Simulation summary

- KPu₂Cl₆ [#162]: hybrid DFT (HSE06) theoretical minimum direct energy gap 0.26 eV